{"formula": "non-polar orthorhombic (Pbcn) HfO2 with Se on 1.56% of the anion sites", "case": "fully relaxed Hf32O63Se supercell", "xc": "r²SCAN+rVV10", "remark": "not checked against measurements", "shortest edge of the pseudocubic cell [Å]": 4.927, "middle edge of the pseudocubic cell [Å]": 5.218, "longest edge of the pseudocubic cell [Å]": 5.727}
{"formula": "antipolar orthorhombic (Pbca) ZrO2 with Ga on 6.25% of the cation sites and compensating vacancies on 1.56% of the O sites", "case": "clamped to the polar phase's (111) plane at -3% biaxial strain, in its own lowest orientation, one quasi-random Zr30Ga2O63 cell", "xc": "r²SCAN+rVV10", "remark": "not checked against measurements", "shortest edge of the pseudocubic cell [Å]": 4.967, "middle edge of the pseudocubic cell [Å]": 5.041, "longest edge of the pseudocubic cell [Å]": 5.195}
{"formula": "substoichiometric antipolar Pbca Hf0.5Zr0.5O2 missing 3.12% of its oxygen atoms, with the vacancies uncompensated", "case": "in-plane cell vectors of the polar phase's (001) plane scaled by -2% biaxial strain, own orientation of lowest energy, one special quasi-random Hf16Zr16O62 cell", "xc": "r²SCAN", "remark": "not checked against measurements", "shortest edge of the pseudocubic cell [Å]": 4.951, "middle edge of the pseudocubic cell [Å]": 5.156, "longest edge of the pseudocubic cell [Å]": 5.250}
{"formula": "polar Pca2₁ ZrO2 with anion-site N at 3.12% and charge-compensating O vacancies at 1.56% of the O sites", "case": "epitaxially matched to polar-phase (111) at 0% in-plane biaxial strain, oriented to minimize its own energy, Zr32O61N2 cell", "xc": "r²SCAN+rVV10", "remark": "not checked against measurements", "shortest edge of the pseudocubic cell [Å]": 5.072, "middle edge of the pseudocubic cell [Å]": 5.097, "longest edge of the pseudocubic cell [Å]": 5.266}
{"formula": "antipolar Hf0.5Zr0.5O2 (orthorhombic, Pbca, No. 61) with site occupancies of 12.5% Y (cation) and 6.25% F (anion)", "case": "zero external stress, random alloy modelled by one Hf14Zr14Y4O60F4 SQS", "xc": "LDA", "remark": "not checked against measurements", "shortest edge of the pseudocubic cell [Å]": 5.010, "middle edge of the pseudocubic cell [Å]": 5.069, "longest edge of the pseudocubic cell [Å]": 5.218}